Computed values

When BiFeO3 (R3c) at ambient pressure is measured, the ordered moment is 3.8 μB (for Fe, approximate). When BiFeO₃ (bismuth iron oxide) in P4mm, no. 99 (3 GPa) is calculated with DFT-HSE06, the largest spin moment on one atom is 4.077 μB.
We ran AM05 on BaSrLaRuO₆ in R3, no. 146 (-3% isotropic strain within the (0001) plane) and found that its largest spin moment on one atom is 1.870 μB.